First-principles data

Task: estimate the r2SCAN meta-GGA result for intermetallic Ti3Mg2 in R-3m, #166 (-1.6% isotropic strain within the (0001) plane).
Answer: strain normal to the (0001) plane 1.269 %

Q: What does r2SCAN meta-GGA give for RhPtNiAl3 in P3m1 (-3% biaxial strain in the (0001) plane)?
A: The strain normal to the (0001) plane is 2.632 %.

Q: What does HSE06 hybrid DFT give for LaInO3 in P63/mmc (-1.2% biaxial strain in the (0001) plane)?
A: The strain normal to the (0001) plane is 1.459 %.

Q: What does HSE06 hybrid DFT give for SiSn in P63mc (-1% biaxial strain in the (0001) plane)?
A: The strain normal to the (0001) plane is 0.410 %.

Q: What does GGA-PBEsol give for the cadmium mercury sulfide CdHgS2 in P3m1, #156 (+1.2% isotropic strain within the (0001) plane)?
A: The strain normal to the (0001) plane is -1.126 %.

Task: estimate the r2SCAN meta-GGA result for the yttrium scandium indium nitride YScInN3 in P3m1, #156 (-1% isotropic strain within the (0001) plane).
Answer: strain normal to the (0001) plane 0.524 %

Task: estimate the r2SCAN meta-GGA result for the calcium rhodium arsenide Ca2Rh3As in R-3m, #166 (+0.5% isotropic strain within the (0001) plane).
Answer: strain normal to the (0001) plane -0.387 %

Task: estimate the r2SCAN+D3(BJ) result for Ga3InTe3S in P3m1, #156 (+2% isotropic strain within the (0001) plane).
Answer: strain normal to the (0001) plane -1.239 %

Q: What does r2SCAN meta-GGA give for alpha-NaFeO2-type HfSrN2 (-2% isotropic strain within the (0001) plane)?
A: The strain normal to the (0001) plane is 0.800 %.

Q: What does r2SCAN meta-GGA give for Cd5Sn3Se8 in R-3m (-3% biaxial strain in the (0001) plane)?
A: The strain normal to the (0001) plane is 3.039 %.

Q: What does r2SCAN meta-GGA give for In2PAs in P3m1, #156 (+2.4% isotropic strain within the (0001) plane)?
A: The strain normal to the (0001) plane is -1.217 %.

Q: What does r2SCAN+rVV10 give for Mo4S3SeTe4 in P3m1, #156 (-1.6% isotropic strain within the (0001) plane)?
A: The strain normal to the (0001) plane is 0.760 %.

Task: estimate the r2SCAN meta-GGA result for the calcium magnesium telluride CaMgTe2 in R-3m, #166 (-1.2% isotropic strain within the (0001) plane).
Answer: strain normal to the (0001) plane 0.816 %

Task: estimate the HSE06 hybrid DFT result for the cadmium zinc oxide CdZn4O5 in R3m, #160 (+3% isotropic strain within the (0001) plane).
Answer: strain normal to the (0001) plane -2.446 %

Task: estimate the r2SCAN+D3(BJ) result for 2H-WSe2 in P63/mmc, #194 (+0.75% isotropic strain within the (0001) plane).
Answer: strain normal to the (0001) plane -0.293 %

Q: What does r2SCAN meta-GGA give for Li3NbS3Te in R3m (-2% biaxial strain in the (0001) plane)?
A: The strain normal to the (0001) plane is 2.138 %.

Q: What does r2SCAN meta-GGA give for Zn2SSe in P3m1, #156 (+0.5% isotropic strain within the (0001) plane)?
A: The strain normal to the (0001) plane is -0.270 %.

Task: estimate the r2SCAN+D3(BJ) result for SiP in P-3m1, #164 (-0.5% isotropic strain within the (0001) plane).
Answer: strain normal to the (0001) plane 0.425 %

Q: What does r2SCAN meta-GGA give for TeO3 in R-3c (-2% biaxial strain in the (0001) plane)?
A: The strain normal to the (0001) plane is 1.262 %.

Task: estimate the r2SCAN meta-GGA result for the cobalt palladium germanide CoPdGe4 in R-3m, #166 (-3% isotropic strain within the (0001) plane).
Answer: strain normal to the (0001) plane 5.085 %

Q: What does r2SCAN meta-GGA give for wurtzite ZnTe (+1.2% isotropic strain within the (0001) plane)?
A: The strain normal to the (0001) plane is -0.599 %.

Task: estimate the r2SCAN+D3(BJ) result for Zr2Hf2S3Se5 in P3m1, #156 (+3% isotropic strain within the (0001) plane).
Answer: strain normal to the (0001) plane -1.446 %

Q: What does r2SCAN meta-GGA give for LaY2LuO6 in P3m1 (-1.5% biaxial strain in the (0001) plane)?
A: The strain normal to the (0001) plane is 1.757 %.

Task: estimate the r2SCAN meta-GGA result for the scandium gold oxide ScAuO2 in R-3m, #166 (+3% isotropic strain within the (0001) plane).
Answer: strain normal to the (0001) plane -1.742 %